WCr3P6Sb2 (Cm) by DFT-r2SCAN (remark: doubtful: the average over energy may be far from the value at the Fermi level itself, and can even change the other way) -> density of states within about 0.4 eV of the Fermi energy 0.284 states/eV per atom
Ag3BrI2 (Imm2) by PET-OMat-S (machine-learned potential) -> heat of formation -0.41 eV/atom
ZrRhAs (#129) by DFT-r2SCAN -> computed E_gap 0.00 eV
scheelite-type calcium tungsten oxide, [110], [001] shear strain component = +2.25% by DFT-r2SCAN -> strong optical absorption onset E_onset at 10 μm⁻¹ 4.919 eV, reflectivity R(λ = 589 nm) 12.92 %, n(589 nm) 2.122, extinction coefficient k at 589 nm 0.000, n(193 nm) 2.044, extinction coefficient k at 193 nm 0.784; vs measured: unstrained CaWO4 (scheelite, I41/a): refractive index 1.918 (at 589 nm)
Ba4Zn6TlCdSn8 (#121) by HSE03 -> density of states within about 0.4 eV of the Fermi energy 0.256 states/eV per atom
Zr2Ti2Ru3N7 (#160) by DFT-HSE06 (remark: doubtful: it includes the strain energy of another functional's geometry) -> heat of formation -0.84 eV/atom
ZnSiS (P3m1) by TM -> computed E_gap 0.00 eV
Pb7Se3Te4 (#166), uniaxially strained by -0.8% along [0001] by DFT-PBEsol (remark: doubtful) -> effective mass of electrons 0.12 m_0
ordered NbSe0.75S1.25 (#8), Cm chemical order, 50% hetero-pairs by HISS (remark: doubtful: it includes the strain energy of another functional's geometry) -> energy measured from that of the Cm ordering with an unlike-pair fraction of 58% 2.269 meV per atom
PbSiGe2 (#25), under biaxial strain of -0.75% in the (001) plane by PET-OMat-S (machine-learned potential) -> cell volume per atom 27.1 Å³/atom
Pb2HfSe4 (#139) by DFT-PBEsol -> heat of formation -0.62 eV/atom
Mn4Fe8CoNi (#5) by DFT-r2SCAN (remark: doubtful: it includes the strain energy of another functional's geometry) -> heat of formation 0.38 eV/atom